Calculated properties

We ran r²SCAN on the (10-10) surface of Sc2Zr3N4 (P-3m1) (8.3 Å film) and found that its density of states within about 0.2 eV of the Fermi level is 0.477 states/eV per atom.
When a (101̄0)-oriented Ni₃Au₂CuSn₆ surface (P3̄1m) (12.2 Å slab) is calculated with N12, the density of states within about 0.2 eV of the Fermi level is 0.518 states/eV per atom.
We ran mTASK on a (101)-oriented FeCu₂Al₄ surface (I4/mmm) (11.5 Å slab) and found that its density of states within about 0.2 eV of the Fermi level is 0.396 states/eV per atom.
We ran HSE06 on a (110)-oriented PtIn₅ surface (I4/mcm) (10.5 Å slab) and found that its density of states within about 0.2 eV of the Fermi level is 0.393 states/eV per atom.
When the (110) surface of NiAlGe (F-43m) (7.9 Å film) is calculated with SG4 (remark: doubtful), the density of states within about 0.2 eV of the Fermi level is 0.613 states/eV per atom.
When a (010)-oriented Sr₂IrGa₂ surface (C2/m) (4.3 Å slab) is calculated with HISS, the density of states within about 0.2 eV of the Fermi level is 0.568 states/eV per atom.
We ran HSE06 on the (11-20) surface of Pd2NiSn4 (R-3m) (10.5 Å film) and found that its density of states within about 0.2 eV of the Fermi level is 0.420 states/eV per atom.
We ran r²SCAN on the (001) surface of VMo (Fd-3m) (10.6 Å film) and found that its density of states within about 0.2 eV of the Fermi level is 0.852 states/eV per atom, its spin polarisation near the Fermi level is 16.30 % and its largest spin moment on one atom is 2.249 μB.
We ran HISS on a (110)-oriented Mg₃ZnAl surface (C2/m) (4.2 Å slab) (remark: doubtful) and found that its density of states within about 0.2 eV of the Fermi level is 0.531 states/eV per atom.
When Ti₄RuCoCu₂ (P4mm) is calculated with HISS, the density of states within about 0.2 eV of the Fermi level is 0.436 states/eV per atom, the spin polarisation near the Fermi level is 9.13 % and the largest spin moment on one atom is 1.956 μB.
We ran r²SCAN on a (010)-oriented PdAuAg₄ surface (C2/m) (8.1 Å slab) and found that its density of states within about 0.2 eV of the Fermi level is 0.253 states/eV per atom.
When the (100) surface of NbNiSi (P4/nmm) (8.8 Å film) is calculated with PBEsol, the density of states within about 0.2 eV of the Fermi level is 0.949 states/eV per atom.